At the PBEsol level, Ni₅Al₃ (#65) (-3% biaxial strain in the (001) plane) shows a volume of 10.9 Å^3/atom.
At the MACE-MPA-0 (machine-learned potential) level, ScPb₂PS₆ (#225) (at 8 GPa) shows a volume of 19.5 Å^3/atom.